First-principles data

Task: estimate the r2SCAN meta-GGA result for the (0001) NaPt3AgB surface (No. 191) (slab: large).
Answer: adsorption energy E_ads of H at the r2SCAN level -0.54 eV, adsorption energy E_ads of S at the r2SCAN level -1.36 eV and r2SCAN adsorption energy of H relative to that of S 0.81 eV

Q: What does r2SCAN meta-GGA give for AlIrF6 (No. 14)?
A: The shear modulus G is 47 GPa and the E-modulus is 112 GPa.

Task: estimate the HSE06 hybrid DFT result for CaNdAlO4 (I4mm).
Answer: formation energy -3.27 eV per atom

Q: What does r2SCAN meta-GGA give for the (101) Na2CuSbS4 surface (No. 82) (remark: may be polar)?
A: The surface energy is 0.39 J/m^2.

Task: estimate the r2SCAN meta-GGA result for the (10-17) TlScO2 surface (No. 166).
Answer: ionization energy 4.78 eV

Q: What does GW (G₀W₀@r²SCAN) give for NaBC (No. 187)?
A: The calculated energy band gap is 1.15 eV.

Q: What does HSE06 hybrid DFT give for NaSrCaInO4 (No. 13)?
A: The calculated minimum direct energy gap is 4.37 eV and the calculated band gap including spin-orbit coupling is 4.27 eV.

Task: estimate the r²SCAN+U result for CaV4O8 (Cm).
Answer: surface V_O formation energy 3.80 eV

Task: estimate the r2SCAN meta-GGA result for Mo2SnB2 (No. 119).
Answer: formation energy -0.29 eV per atom

Q: What does the study of doping limits (r²SCAN, against HSE06's band edges) give for ZnPt3O6 (No. 65)?
A: The p-type dopability limit above the valence band edge is -0.96 eV and the n-type Fermi-level pinning position below the conduction band edge is 0.55 eV.

Q: What does r²SCAN+U give for CuRh2O4 (No. 141)?
A: The shear modulus G is 52 GPa and the E-modulus is 141 GPa.

Task: estimate the r²SCAN+rVV10 result for PbSnNb2S4 (P-3m1).
Answer: density 6.22 g cm⁻³, decomposition energy (negative if stable) 45 meV/atom, crystal binding energy relative to isolated atoms 5.05 eV per atom and electronic DOS g(E_F) 0.50 per eV per atom

Q: What does r²SCAN+rVV10 give for La3NTe3 (No. 2)?
A: The magnetic moment per atom is 0.00 μ_B/atom.

Q: What does r²SCAN+rVV10 give for Sn2W8Se13S16 (P-1)?
A: The formation energy is -0.59 eV per atom.

Q: What does r2SCAN meta-GGA give for Sr2Si2H7 (No. 147)?
A: The clamped-ion permittivity ε_∞ computed with the r2SCAN functional is 4.27.

Task: estimate the r2SCAN meta-GGA result for Ti5Re3Ru (I4mm).
Answer: calculated energy band gap 0.00 eV

Task: estimate the r²SCAN+rVV10 result for ScSbSi2S6 (No. 146).
Answer: average volume per atom 22.3 A^3/atom

Task: estimate the DFT (PBEsol) result for KZn7Pd7NbF48 (P1).
Answer: average volume per atom 12.8 A^3/atom

Task: estimate the r2SCAN meta-GGA result for the point defect H_i in FeCoP (No. 62).
Answer: interstitial hydrogen binding energy -1.06 eV, relaxation volume of one H interstitial 2.7 Å^3, difference in total cell magnetic moment (with minus without one interstitial H atom) -0.21 μ_B and loss of net moment upon insertion of a single hydrogen atom 0.21 μ_B

Q: What does r²SCAN+U give for Bi4CrWO12 (No. 5)?
A: The bulk elastic modulus is 68 GPa.

Task: estimate the r2SCAN meta-GGA result for TiV2O7 (No. 12).
Answer: magnetic moment per atom 0.00 μ_B/atom

Q: What does r2SCAN meta-GGA give for LiHoSn2Te4 (Cmmm)?
A: The shear modulus G is 25 GPa and the E-modulus is 62 GPa.

Task: estimate the r2SCAN meta-GGA result for LuNi2Al3 (No. 191).
Answer: average volume per atom 15.2 A^3/atom

Task: estimate the r2SCAN meta-GGA result for Y2Cu5Be2Al3 (C2/m).
Answer: average volume per atom 14.8 A^3/atom

Q: What does r²SCAN+rVV10 give for Y3Bi5O8I8 (Cmm2) (remark: with spin-orbit coupling)?
A: The decomposition energy (negative if stable) is 46 meV/atom.

Q: What does r2SCAN meta-GGA give for KWO3 (Pm-3m)?
A: The magnetic moment per atom is 0.00 μ_B/atom.

Q: What does r2SCAN meta-GGA give for Nb2FeAl3 (No. 63)?
A: The maximum local magnetic moment is 2.43 μ_B, the saturation magnetic polarisation J_s is 0.34 T, the unsigned degree of spin polarisation at E_F is 18 % and the min(E_non-FM) − E_FM is 29 meV per magnetic atom.

Task: estimate the r2SCAN meta-GGA result for the (010) MoGa2 surface (No. 63).
Answer: E_vac − E_F 4.28 eV

Q: What does r2SCAN meta-GGA give for Cu24AsSe11 (P1)?
A: The formation energy is -0.11 eV per atom.

Q: What does r2SCAN meta-GGA give for the (110) Ni20GaSn2B6 surface (No. 225) (spin-paired calculation)?
A: The surface energy is 2.27 J/m^2.

Task: estimate the r²SCAN+U result for FeGa(AsO4)2 (No. 12).
Answer: maximum local magnetic moment 3.98 μ_B, saturation magnetic polarisation J_s 0.00 T and min(E_non-FM) − E_FM -5 meV per magnetic atom

Task: estimate the r²SCAN+rVV10 result for the point defect Va_S^0 in Ba2Sr6LaAsS8 (No. 136) (S-rich growth conditions).
Answer: formation energy E_f 5.17 eV